wurtzite AlN (P63mc), Na on Al's site, charge +1, spin 3/2, about C3v symmetry, nucleus: N with 4 Al at 1.87 to 1.90 Å, 2.85 Å from the atom with the most spin, mean of 6 alike by HSE06 -> isotropic ¹⁴N hyperfine coupling a 1.02 MHz, axial ¹⁴N hyperfine coupling b (A∥ = a + 2b) 0.88 MHz, quadrupole coupling eQVzz/h of ¹⁴N -0.07 MHz, net spin on the atom (in its Voronoi cell) 0.044 electrons, net s spin on the atom (in its PAW sphere) 0.002 electrons, net p spin on the atom (in its PAW sphere) 0.034 electrons
h-BN (P63/mmc), O on N's site next to a vacancy of B, at the measured lattice, charge 0, spin 1, about C2v symmetry, nucleus: N with 3 B at 1.44 to 1.46 Å, 2.37 Å from the atom with the most spin, mean of 2 alike by PBEsol on HSE06 geometries -> isotropic ¹⁴N hyperfine coupling a 6.51 MHz, axial ¹⁴N hyperfine coupling b (A∥ = a + 2b) 1.63 MHz, quadrupole coupling eQVzz/h of ¹⁴N 0.36 MHz, net spin on the atom (in its Voronoi cell) 0.051 electrons